compound  symmetry  case  functional  result
TaAuAg (110)  #129  6.0 Å thick film  DFT-PBEsol  E_surf 1.86 J/m2
TiMo3S8  #25  neutral interstitial oxygen (O_i), 24-atom supercell  rVV10  electronic DOS in a window of about ±0.4 eV centered on the Fermi energy 0.251 states/eV per atom
YNbAsO (100)  #129  7.9 Å thick film  DFT-r2SCAN  mean NN distance 2.378 Å; height difference between the highest and lowest nuclei in the film 6.176 Å; min. internuclear distance 2.126 Å
Ba4Cd2As3P  #8  -  DFT-HSE06  E_form -1.03 eV per atom